- one NH3 molecule on unsupported monolayer h-BN containing a four-vacancy cluster (one N site and its three first neighbors) with substitutional O at its 6 edge sites, at the transition state for permeation: r2SCAN+rVV10 widening of the opening (mean in-plane move of the nearest atoms away from the guest) 0.07 Å, largest displacement of an atom of the sheet 0.63 Å, deformation energy of the sheet 0.31 eV, net spin moment 0.00 μB